Pt8Ga [I4/mmm], Ir substituting for Pt (next to 2 Ga and 10 Pt), 1 in 24; r²SCAN+SOC; density of states within about 0.4 eV of the Fermi energy 0.910 states/eV per atom
tetragonal MnCoS2 [P-4m2], two-dimensional crystal, layer count 3; DFT (LDA); density of states within about 0.2 eV of the Fermi energy 0.669 states/eV per atom
orthorhombic PtAu4Ag [Cmc21], (010) surface, film thickness 7.4 Å; DFT-PBEsol (remark: doubtful: the cells may differ in a second way, such as a distortion that only some of them made, so their differences needn't come from the stated change); density of states within about 0.2 eV of the Fermi energy 0.351 states/eV per atom
SrCa2Al, film, in (110) orientation,, ≈8-Å-thick layer with the outermost Ca substituted by Sc, indices in the ordered crystal's lattice basis; hybrid DFT (HSE06); electron work function 3.07 eV
monoclinic Ca2AuGe2 [C2/m], titanium substitutional on calcium (Ti(Ca)) (11-fold site), 1 of 12 replaced; BEEF-vdW; density of states within about 0.4 eV of the Fermi energy 0.343 states/eV per atom
YbAu3 [Pmmn], (001) surface, 5.2 Å film; DFT-PBEsol (remark: doubtful: the cells may differ in a second way, such as a distortion that only some of them made, so their differences needn't come from the stated change); surface energy γ 0.85 J/m^2
monoclinic V2Sn2SSe7 [Cm], phosphorus substitutional on selenium (P(Se)) (site 5 of 7), dopant: P, 7.14%; HSE06+D3(BJ); cell spin magnetic moment 3.619 Bohr magnetons; highest spin moment of any atom 1.500 Bohr magnetons
hexagonal RbNiBr3 [P63/mmc], (10-10) surface, film thickness 6.3 Å; PBEsol+DMFT (remark: not the ground state); computed bandgap 4.60 eV
tetragonal Pt9CuSn2 [P4/mmm], gallium substitutional on platinum (Ga(Pt)) (site 4 of 4), 1 of 18 replaced; DFT-PBEsol; density of states within about 0.4 eV of the Fermi energy 0.554 states/eV per atom
orthorhombic NbWB [Cmcm], (100) surface, film thickness 9.7 Å; DFT (r2SCAN); surface energy γ 4.13 J/m^2
orthorhombic Ca2PtO4 [Pbam]; r²SCAN+rVV10; enthalpy of formation -2.26 eV atom⁻¹
tetragonal Cs2MgCl4 [I4/mmm], (100) surface, film thickness 7.6 Å; hybrid DFT (HSE06); ionisation energy 6.43 eV
MnFe6PtNi2 [P4mm], Co substituting for Fe (next to 4 Fe and 8 Ni), 16.7% Co; hybrid DFT (HSE06); density of states within about 0.4 eV of the Fermi energy 0.425 states/eV per atom; DOS spin polarization near E_F -46.74 %; cell spin magnetic moment 23.95 Bohr magnetons; highest spin moment of any atom 3.990 Bohr magnetons
TaIr, film, in (101) orientation,, approximately 11 Å thick, {210} in cubic notation, with palladium replacing the outermost iridium; mBEEF; density of states within about 0.2 eV of the Fermi energy 0.835 states/eV per atom
rhombohedral HfZrTi2N4 [R-3m], tantalum substitutional on hafnium (Ta(Hf)), 1 of 4 replaced; rev-vdW-DF2 (remark: doubtful: it includes the strain energy of another functional's geometry); substitution energy 1.65 eV
Y2PdCuAl4 [Amm2]; DFT (r2SCAN); a-axis length 6.825 angstrom; b 4.242 angstrom; cell length c 10.23 angstrom; ρ_calc 5.107 g/cm^3; mean distance to the closest neighbouring atom 2.625 angstrom; shortest interatomic distance 2.524 angstrom
In3Ga4As2Sb5 [P1], Ge substituting for As (next to 3 Ga and 1 In), 1 in 4; hybrid DFT (HSE06) (remark: doubtful); substitution energy 1.12 eV
Ta6Nb, film, in (100) orientation,, approximately 10 Å thick, {210} in cubic notation, with vanadium replacing the outermost tantalum; DFT-PBEsol; mean distance to the closest neighbouring atom 2.699 angstrom; thickness t measured between outermost atomic centres 8.646 angstrom; distance from a substituent to the closest unsubstituted atom of the slab 2.528 angstrom
TiGa6AlAs8 [P1], close pair; DFT (r2SCAN); cell spin magnetic moment 2 Bohr magnetons; highest spin moment of any atom 0.867 Bohr magnetons
tetragonal CaNi4Sn2 [I4/mcm], (101) surface, film thickness 10.9 Å; r²SCAN+rVV10+SOC; electron work function 4.03 eV
orthorhombic Al2GaPAs2 [Imm2], (010) surface, film thickness 11.9 Å; DFT (r2SCAN); mean distance to the closest neighbouring atom 2.388 angstrom; geometric slab thickness excluding atomic radii 10.37 angstrom; shortest interatomic distance 2.338 angstrom
tetragonal BaIrPdIn2 [P4/nmm], (100) surface, film thickness 9.3 Å; hybrid DFT (HSE06); electron work function 3.53 eV
hexagonal Hf3Ti2In3 [P63/mcm]; PET-OMat-S (machine-learned potential); atomic volume 20.9 Å^3/atom
rhombohedral Pb4S2SeTe [R-3m], (10-10) surface, film thickness 6.2 Å; DFT (r2SCAN); electron affinity χ 4.13 eV